Simulation summary

Formula; Symmetry; Case; Method; Result; experiment
tetragonal SrGaAlSe4(100) slab; P4/nbm, tetragonal; 11.5 Å thick film; r2SCAN+D3(BJ)-ATM; calculated minimum vertical band gap 2.671 eV; -
monoclinic Sc2Bi2Sb2Te9; Cm, monoclinic; 2D slab, number of layers: 2; HSE03; "calculated minimum vertical band gap 1.237 eV; reciprocal of the direction-averaged inverse hole effective mass 1.959 mₑ"; -
tetragonal ordered GaAs0.8Sb0.2(100) slab; I-4, tetragonal; 18.2 Å thick film; PBEsol; calculated minimum vertical band gap 0.982 eV; -
orthorhombic Cu2GeSe3(100) slab; Cmc21, orthorhombic; 17.5 Å thick film; HSEsol; calculated minimum vertical band gap 1.156 eV; bulk Cu2GeSe3 (Imm2): band gap = 0.8 eV
trigonal CdZn2S2Te(11-20) slab; P3m1, trigonal; 8.1 Å thick film; r2SCAN+D3(BJ); calculated minimum vertical band gap 2.032 eV; -
orthorhombic CoPSe(100) slab; Pca21, orthorhombic; 11.0 Å thick film; r2SCAN+rVV10; calculated minimum vertical band gap 0.487 eV; -
ZrBr2; R-3; (10-11) surface, 14.5 Å film; HLE16; calculated minimum vertical band gap 0.454 eV; -
Sr2ZnPAs; P21/m; -; r2SCAN+rVV10; calculated minimum vertical band gap 0.911 eV; -
monoclinic MgPb2I6; C2/m, monoclinic; 2D slab, 1L; HISS+SOC; calculated minimum vertical band gap 2.943 eV; -
tetragonal Ag2SiAs2(110) slab; I-42d, tetragonal; 12.0 Å thick film; sX-LDA; calculated minimum vertical band gap 1.399 eV; -
monoclinic YInGaN3(001) slab; P21, monoclinic; 10.6 Å thick film; r2SCAN; calculated minimum vertical band gap 1.562 eV; -
BeHg4Te5; -; slab cut parallel to the (010) plane, ca. 9 Å thick, in the ordered crystal's own setting, outermost Te sites occupied by S; HSE12; calculated minimum vertical band gap 1.491 eV; -
BaSrPtO3; C2/m; (100) surface, 6.5 Å film; HSE06; calculated minimum vertical band gap 1.982 eV; -
Cd3Hg2SeTe4; R3m; (11-20) surface, 4.5 Å film; PBEsol; calculated minimum vertical band gap 1.661 eV; -
hexagonal HgP2(11-20) slab; P63/mmc, hexagonal; 4.9 Å thick film; HSE06; calculated minimum vertical band gap 1.431 eV; -
monoclinic Hf2ZrSnS8; Pm, monoclinic; 2D slab, 1L; r2SCAN+D3(BJ); calculated minimum vertical band gap 1.782 eV; -